Calculated properties

Compound & Space group & Method & Formation energy [eV per atom] \\
\hline
MgPd$_{6}$Ga$_{8}$ & R$\bar{3}$ & GGA-PBEsol & -0.58 \\